DFT results

With HISS, we obtain for Ag2SnGeSi2P6 (space group P1) (P1 order with 57% unlike pairs) (remark: doubtful: it includes the strain energy of another functional's geometry) an energy per atom referenced to the P1-ordered phase with 71% unlike pairs of 1.018 meV per atom.